Simulation summary

crystal  symmetry  case  theory  remark  result
La$_2$Ir$_4$CuGa$_3$  P$\bar{4}$m2, tetragonal  neutral Ir monovacancy (site 1 of 3), 30 atoms per supercell  PBEsol  -  density of electronic states g(E) within roughly 0.4 eV on either side of the Fermi level 0.505 states/eV per atom
TaW$_3$S$_5$Se$_3$  P3m1, trigonal  Mo on the W site (site 1 of 3), 1 out of 9  r²SCAN+D3(BJ)  -  density of electronic states g(E) within roughly 0.4 eV on either side of the Fermi level 0.182 states/eV per atom
TaIr3  R-3m  -  MS1  -  density of electronic states g(E) within roughly 0.4 eV on either side of the Fermi level 0.382 states/eV per atom
YSi$_3$  I4/mmm, tetragonal  -  r²SCAN+D3(BJ)  -  density of electronic states g(E) within roughly 0.4 eV on either side of the Fermi level 0.330 states/eV per atom
LaAuAs  P3m1, trigonal  -  LDA  -  density of electronic states g(E) within roughly 0.4 eV on either side of the Fermi level 0.555 states/eV per atom
BaAu$_3$Si  I4mm, tetragonal  neutral C interstitial defect, 25 atoms per supercell  PBEsol  -  density of electronic states g(E) within roughly 0.4 eV on either side of the Fermi level 0.413 states/eV per atom
Ca$_2$Ag$_4$ZnAl$_3$  P$\bar{4}$m2, tetragonal  Au on the Ag site (site 3 of 3), 1 out of 16  r2SCAN  -  density of electronic states g(E) within roughly 0.4 eV on either side of the Fermi level 0.480 states/eV per atom
Ca2PdCuP2  P-6m2  Pt substituting for Pd, 1 in 4  r2SCAN  doubtful  density of electronic states g(E) within roughly 0.4 eV on either side of the Fermi level 0.251 states/eV per atom
ζ′-Au$_5$Sn  -  Co on the Sn site, 1 out of 4  HSE12  doubtful  density of electronic states g(E) within roughly 0.4 eV on either side of the Fermi level 0.271 states/eV per atom
Zr$_6$GaBi  Pm$\bar{3}$, cubic  Hg on the Ga site, 1 out of 4  GAM  -  density of electronic states g(E) within roughly 0.4 eV on either side of the Fermi level 1.217 states/eV per atom
Nb6Mo5Ge  C2/m  W substituting for Mo (site 3 of 3), 1 in 10  BLYP  -  density of electronic states g(E) within roughly 0.4 eV on either side of the Fermi level 0.648 states/eV per atom
CdMo$_{11}$Ir$_4$  I4$_1$/amd, tetragonal  two widely spaced dopants  r2SCAN  -  density of electronic states g(E) within roughly 0.4 eV on either side of the Fermi level 1.010 states/eV per atom
TiRh$_6$Al$_5$  Cmmm, orthorhombic  neutral Al monovacancy (site 1 of 3), 36 atoms per supercell  r²SCAN-L  -  density of electronic states g(E) within roughly 0.4 eV on either side of the Fermi level 0.323 states/eV per atom
MnAu$_{14}$Ge  Amm2, orthorhombic  neutral Au interstitial, 32 atoms per supercell  HSE06  -  density of electronic states g(E) within roughly 0.4 eV on either side of the Fermi level 0.253 states/eV per atom; degree of spin polarisation around E$_F$ 0.47 %; cell spin magnetic moment 9.078 μB; highest spin moment of any atom 4.493 μB
V$_5$Sb$_4$  I4/m, tetragonal  W on the vanadium site (12-fold site), 1 out of 15  HSE12s  -  density of electronic states g(E) within roughly 0.4 eV on either side of the Fermi level 0.445 states/eV per atom
RhCo$_2$Ni$_3$Al$_6$  Amm2, orthorhombic  Pd on the Co site (site 2 of 2), 1 out of 4  WC  -  density of electronic states g(E) within roughly 0.4 eV on either side of the Fermi level 0.508 states/eV per atom; degree of spin polarisation around E$_F$ 1.03 %; highest spin moment of any atom 0.425 μB